Simulation summary

Q: What does optB88-vdW give for monoclinic C$_5$H$_{13}$Cl$_3$N$_2$Cd (P2$_1$) (lattice fixed to that of C$_5$H$_{13}$Cl$_3$N$_2$Zn)?
A: The hole effective mass (harmonic mean over directions) is 2.916 m_e.

Task: estimate the r2SCAN+D3(BJ) result for rhombohedral CS$_{14}$ (R$\bar{3}$m) (pressure: 1.5 GPa).
Answer: hole effective mass (harmonic mean over directions) 2.489 m_e

Q: What does rMGGAC give for triclinic C$_6$H$_{12}$N$_2$S$_4$ (P$\bar{1}$) (remark: doubtful)?
A: The hole effective mass (harmonic mean over directions) is 4.070 m_e.

Q: What does DFT (PBEsol) give for hexagonal MgZrTe$_2$ (P6$_3$/mmc) (pressure: 0.5 GPa) (remark: doubtful: the gap is so narrow that the bands may be inverted)?
A: The hole effective mass (harmonic mean over directions) is 0.764 m_e.

Q: What does DFT (PBEsol) give for tetragonal YBiO$_4$ (I4$_1$/amd) (remark: doubtful)?
A: The hole effective mass (harmonic mean over directions) is 1.546 m_e.

Task: estimate the HSE06+D3 result for rhombohedral LaFCl$_2$ (R3m).
Answer: hole effective mass (harmonic mean over directions) 1.228 m_e

Q: What does DFT-LDA give for C4H7BrINTe2 (Cc) (at 3 GPa)?
A: The hole effective mass (harmonic mean over directions) is 2.485 m_e.

Task: estimate the r2SCAN meta-GGA result for monoclinic Cd$_4$GeSiO$_8$ (P2/m) (+2.4% isotropic strain within the (010) plane) (remark: doubtful: two programs disagree under PBEsol).
Answer: hole effective mass (harmonic mean over directions) 1.679 m_e

Task: estimate the r2SCAN meta-GGA result for rhombohedral Ti$_3$Si$_4$C$_7$ (R3m).
Answer: hole effective mass (harmonic mean over directions) 0.746 m_e

Q: What does DFT (PBEsol) give for tetragonal LiZn$_2$AlSe$_4$ (I$\bar{4}$)?
A: The hole effective mass (harmonic mean over directions) is 0.415 m_e, the G$_{VRH}$ is 22.90 GPa, the isotropic Young's modulus in the Voigt–Reuss–Hill (VRH) scheme is 59.98 GPa, the stiffness matrix element C11 is 71.60 GPa and the stiffness matrix element C12 is 43.52 GPa.

Q: What does TASK give for orthorhombic CsNbS$_3$ (Amm2)?
A: The hole effective mass (harmonic mean over directions) is 0.852 m_e.

Q: What does DFT (PBEsol) give for monoclinic K$_3$Rb$_3$H$_4$Cl$_2$ (C2) (remark: doubtful)?
A: The hole effective mass (harmonic mean over directions) is 2.343 m_e.

Q: What does r2SCAN+rVV10 give for C4H8Cl2N8Zn (P21/c)?
A: The hole effective mass (harmonic mean over directions) is 6.226 m_e.

Task: estimate the DFT (PBEsol) result for rhombohedral NaSbSe$_2$ (R$\bar{3}$m) (remark: doubtful).
Answer: hole effective mass (harmonic mean over directions) 0.599 m_e

Task: estimate the r2SCAN meta-GGA result for huanzalaite (magnesium tungsten oxide) (remark: doubtful).
Answer: hole effective mass (harmonic mean over directions) 4.000 m_e

Task: estimate the HSE06+D3(BJ) result for triclinic C$_7$H$_8$N$_2$O$_2$ (P$\bar{1}$) (remark: doubtful).
Answer: hole effective mass (harmonic mean over directions) 3.090 m_e

Task: estimate the HSE06 hybrid DFT result for tetragonal CS$_2$ (carbon disulphide) (P4$_2$/mnm) (pressure: 1 GPa) (remark: doubtful).
Answer: hole effective mass (harmonic mean over directions) 0.834 m_e

Task: estimate the r2SCAN meta-GGA result for Sn2Cd3S3Se2 (Imm2).
Answer: hole effective mass (harmonic mean over directions) 2.900 m_e

Q: What does vdW-DF give for CaS2O5 (C2/c)?
A: The hole effective mass (harmonic mean over directions) is 4.989 m_e.

Q: What does HSE06 hybrid DFT give for Ag3LaGa2O6 (C2/m) (-1% uniaxial strain along [100]) (remark: doubtful)?
A: The hole effective mass (harmonic mean over directions) is 1.404 m_e.

Q: What does DFT (PBEsol) give for tetragonal BaZrN$_2$ (P4/nmm) ([001] axis strained uniaxially by +3%)?
A: The hole effective mass (harmonic mean over directions) is 0.465 m_e, the E$_{strained}$ − E$_{unstrained}$ is 4.226 meV per atom and the uniaxial normal stress (compression negative) is 2.535 GPa.

Task: estimate the r2SCAN meta-GGA result for orthorhombic H$_4$Hg$_2$N$_2$BrCl (Pmm2) (-1.2% isotropic strain within the (001) plane).
Answer: hole effective mass (harmonic mean over directions) 0.836 m_e, E$_{strained}$ − E$_{unstrained}$ 0.801 meV per atom and mean in-plane stress σ$_∥$ (positive = tensile) -0.560 GPa

Q: What does DFT-LDA give for tetragonal K$_2$HgSiSe$_4$ (I$\bar{4}$2m) (lattice fixed to that of K$_2$HgGeSe$_4$)?
A: The hole effective mass (harmonic mean over directions) is 0.972 m_e.

Q: What does rVV10 give for monoclinic C$_4$H$_{12}$Ag$_2$N$_4$O$_8$Pt (P2$_1$/c) (pressure: 2 GPa) (remark: doubtful)?
A: The hole effective mass (harmonic mean over directions) is 0.841 m_e.